## NiCo2SiGe (space group P-6m2), at 3 GPa
LDA results
mean atomic volume: 11.5 Å3/atom

## HgBr3 (space group C2)
r²SCAN results
remark: doubtful: it relaxed to a cell whose proportions differ from the given one's by over 8%
calculated lowest direct bandgap: 2.300 eV

## rhombohedral Lu6CoO12 (space group R-3, No. 148)
HSE results
remark: doubtful: the run may have ended in a false, metastable or unconverged electronic or spin state
calculated electronic band gap: 0.00 eV

## orthorhombic La2NiZn (space group Amm2, No. 38)
r²SCAN results
remark: without LO-TO splitting
highest Γ-point phonon frequency: 173 1/cm